Formula	Symmetry	System	Functional	Remark	Result
MoN	Pnma, orthorhombic	Cd on the Mo site ($\mathrm{Cd_{Mo}}$), rich limits set by the pure elements or spontaneous vacancies, ignoring other compounds	RPBE on r2SCAN geometries	not checked against measurements; the perfect host can distort, which makes this less sure	dissolution energy of Cd from bulk Cd (Mo-rich) 3.23 eV; dissolution energy of Cd from bulk Cd (N-rich) 2.79 eV
TaB2	P6/mmm	Cl trapped at a vacancy of Ta, Cl next to 10 B and 2 Ta, including the vacancy's formation, Cl taken from HCl with release of H2, removed Ta referred to the pure element	PBEsol on rescaled r2SCAN geometries	not checked against measurements; the real crystal is probably full of vacancies, unlike this ideal one	solution energy without ZPE correction 7.65 eV; ΔE$_{sol}$ (with r2SCAN ZPE correction) 7.65 eV
TiC	Fm$\bar{3}$m, cubic	In on the Ti site ($\mathrm{In_{Ti}}$), rich limits set by the pure elements or spontaneous vacancies, ignoring other compounds	r2SCAN	not checked against measurements	dissolution energy of In from bulk In (Ti-rich) 5.65 eV; dissolution energy of In from bulk In (C-rich) 4.85 eV
Ta2N	P-31m	interstitial S, most stable site, S taken from S2 gas	r2SCAN+rVV10 on rescaled r2SCAN geometries	not checked against measurements; the lowest interstitial has a host atom off its site, which may take a high barrier to reach; in the undisturbed crystal it would dissolve less, bind to vacancies more strongly and perhaps move faster	solution energy without ZPE correction 1.97 eV; ΔE$_{sol}$ (with r2SCAN ZPE correction) 2.03 eV
Ni$_3$Si	Pm$\bar{3}$m, cubic	Ag interstitial ($\mathrm{Ag_{i}}$)	optB86b-vdW on r2SCAN geometries	not checked against measurements; it pushes an atom of Ni off its site	heat of solution of Ag from bulk silver 4.68 eV
interstitial Mg solute atom in hydrogenated amorphous silicon carbonitride SiCN:H (21% H)	-	charge 0, mean over cells' lowest sites	r2SCAN	not checked against measurements; the glass is a bond-switching model; the guest binds to a flaw of the glass in some cells; the glass settled further in some cells	insertion energy relative to bulk Mg -1.34 eV; E$_{sol}$ vs. isolated Mg atom -3.05 eV
Al$_3$Ni$_2$	P$\bar{3}$m1, trigonal	Cd on the Al site ($\mathrm{Cd_{Al}}$), the lowest of the inequivalent sites, rich limits set by the pure elements or spontaneous vacancies, ignoring other compounds	optB86b-vdW on r2SCAN geometries	not checked against measurements	dissolution energy of Cd from bulk Cd (Ni-rich) 0.39 eV; dissolution energy of Cd from bulk Cd (Al-rich) 1.42 eV
Al$_3$Nb	I4/mmm, tetragonal	Ta on the Nb site ($\mathrm{Ta_{Nb}}$), rich limits set by the pure elements or spontaneous vacancies, ignoring other compounds	RPBE on r2SCAN geometries	not checked against measurements	dissolution energy of Ta from bulk Ta (Nb-rich) 0.42 eV; dissolution energy of Ta from bulk Ta (Al-rich) -1.25 eV
interstitial Ti solute atom in hydrogenated amorphous silicon carbonitride SiCN:H (21% H)	-	charge +1, Fermi level at mid-gap, mean over cells' lowest sites	HSE06 on r2SCAN geometries	not checked against measurements; the glass is a bond-switching model; the guest binds to a flaw of the glass in some cells	E$_{sol}$ vs. isolated Ti atom -5.94 eV
interstitial Co atom in a-SiOₓ (x = 1.75)	-	charge +2, Fermi level at mid-gap, mean over cells' lowest sites	HSE06 on r2SCAN geometries	not checked against measurements; the glass is a bond-switching model	E$_{sol}$ vs. isolated Co atom 0.70 eV
RhSi	Pnma, orthorhombic	Cr on the Si site ($\mathrm{Cr_{Si}}$)	optB86b-vdW on r2SCAN geometries	not checked against measurements	solution energy of Cr relative to bulk Cr and bulk Si 2.99 eV
Ni_i in amorphous LaAlO$_3$	-	charge +2, Fermi level at mid-gap, mean over cells' lowest sites	DD-PBE0 on r2SCAN geometries	not checked against measurements; a learned potential made the glass	E$_{sol}$ vs. isolated Ni atom -3.35 eV
AlRu	Pm$\bar{3}$m, cubic	Os on the Al site ($\mathrm{Os_{Al}}$)	r2SCAN	not checked against measurements	solution energy of Os relative to bulk Os and bulk Al 2.07 eV
Ti2CN	I41/amd	interstitial Pd, an ordered alloy	RPBE on r2SCAN geometries	not checked against measurements; it pushes an atom of N off its site	heat of solution of Pd from bulk palladium 7.55 eV
an extra Pt atom in amorphous NbN	-	relaxed from the largest voids, mean over sites	PBEsol on r2SCAN geometries	not checked against measurements; a learned potential made the glass; the glass settled further at some sites	insertion energy relative to bulk Pt 0.57 eV
interstitial Sn in a-Si:H with 10 at.% H	-	charge 0, mean over cells' lowest sites	HSE06 on r2SCAN geometries	not checked against measurements; a learned potential made the glass; the glass settled further in some cells	E$_{sol}$ vs. isolated Sn atom -2.78 eV
Ta_i in amorphous Ta$_4$N$_5$	-	relaxed from the largest voids, mean over sites	RPBE on r2SCAN geometries	not checked against measurements; a learned potential made the glass; the glass settled further at some sites; an estimate, as the glass settled further at some sites	insertion energy relative to bulk Ta 0.40 eV
TaN	P$\bar{6}$m2, hexagonal	Ga on the N site ($\mathrm{Ga_{N}}$), rich limits set by the pure elements or spontaneous vacancies, ignoring other compounds	PBEsol on r2SCAN geometries	not checked against measurements; may not be converged with the cell's size	dissolution energy of Ga from bulk Ga (Ta-rich) 5.76 eV; dissolution energy of Ga from bulk Ga (N-rich) 8.43 eV
Ca_i in amorphous Al$_3$O$_3$N	-	charge 0, mean over cells' lowest sites	r2SCAN	not checked against measurements; a learned potential made the glass	insertion energy relative to bulk Ca 0.03 eV; E$_{sol}$ vs. isolated Ca atom -2.08 eV
GeSe (amorphous)	-	one Ar atom, at one cell's lowest site, centred 3.36 Å from the nearest atom of the undisturbed glass, closest contact Ar to Se 3.46 Å	rev-vdW-DF2 on r2SCAN+rVV10 geometries	not checked against measurements; a learned potential made the glass	energy of solution from the gas phase (negative if energetically favourable) -0.17 eV
AlRh	Pm$\bar{3}$m, cubic	Bi on the Rh site ($\mathrm{Bi_{Rh}}$), rich limits set by the pure elements or spontaneous vacancies, ignoring other compounds	RPBE on r2SCAN geometries	not checked against measurements; may not be converged with the cell's size	dissolution energy of Bi from bulk Bi (Rh-rich) 5.92 eV; dissolution energy of Bi from bulk Bi (Al-rich) 4.33 eV
Ir_i in amorphous Nb$_2$O$_5$	-	charge +1, Fermi level at mid-gap, mean over cells' lowest sites	r2SCAN	not checked against measurements; a learned potential made the glass; the glass settled further in some cells	insertion energy relative to bulk Ir 1.37 eV; E$_{sol}$ vs. isolated Ir atom -5.73 eV
Ti2N	P42/mnm	Hf on Ti's site, rich limits set by the pure elements or spontaneous vacancies, ignoring other compounds	r2SCAN	not checked against measurements	dissolution energy of Hf from bulk Hf (Ti-rich) 0.48 eV; dissolution energy of Hf from bulk Hf (N-rich) -1.73 eV
Ru2Al3	I4/mmm	Mo on Al's site, the lowest of the inequivalent sites	RPBE on r2SCAN geometries	not checked against measurements	solution energy of Mo relative to bulk Mo and bulk Al 1.18 eV
Pd$_2$Si	P$\bar{6}$2m, hexagonal	Zn on the Si site ($\mathrm{Zn_{Si}}$), the lowest of the inequivalent sites	RPBE on r2SCAN geometries	not checked against measurements	solution energy of Zn relative to bulk Zn and bulk Si 0.44 eV
TiSi$_2$O$_6$ (amorphous)	-	one triplet O2 molecule, at one cell's lowest site, centred 3.09 Å from the nearest atom of the undisturbed glass, closest contact O to O 3.04 Å	r2SCAN+rVV10	not checked against measurements; a learned potential made the glass; the search can miss sites where the gas takes an electron or reacts	energy of solution from the gas phase (negative if energetically favourable) -0.32 eV; zero-point correction to the dissolution energy 0.02 eV
Mo$_2$C	Pbcn, orthorhombic	Na on the Mo site ($\mathrm{Na_{Mo}}$)	PBEsol on r2SCAN geometries	not checked against measurements	solution energy of Na relative to bulk Na and bulk Mo 2.85 eV
Mo$_3$Si	Pm$\bar{3}$n, cubic	K on the Mo site ($\mathrm{K_{Mo}}$), rich limits set by the pure elements or spontaneous vacancies, ignoring other compounds	r2SCAN	not checked against measurements	dissolution energy of K from bulk K (Mo-rich) 6.65 eV; dissolution energy of K from bulk K (Si-rich) 6.21 eV
Ni_i in amorphous Zn$_2$SiO$_4$	-	charge +3, Fermi level at mid-gap, mean over cells' lowest sites	r2SCAN+rVV10 on r2SCAN geometries	not checked against measurements; a learned potential made the glass	insertion energy relative to bulk Ni 1.21 eV; E$_{sol}$ vs. isolated Ni atom -3.64 eV
W2N	I41/amd	K on W's site	PBEsol on r2SCAN geometries	not checked against measurements; the host's order may not be its lowest	solution energy of K relative to bulk K and bulk W 2.95 eV
ZrC	Fm$\bar{3}$m, cubic	Zn on the Zr site ($\mathrm{Zn_{Zr}}$)	PBEsol on r2SCAN geometries	not checked against measurements	solution energy of Zn relative to bulk Zn and bulk Zr 6.59 eV
an extra Sr atom in hydrogenated amorphous silicon, with 10% H	-	charge +2, Fermi level at mid-gap, mean over cells' lowest sites	PBEsol on r2SCAN geometries	not checked against measurements; a learned potential made the glass; the glass settled further in some cells; this method may prefer other sites	insertion energy relative to bulk Sr -1.62 eV; E$_{sol}$ vs. isolated Sr atom -3.43 eV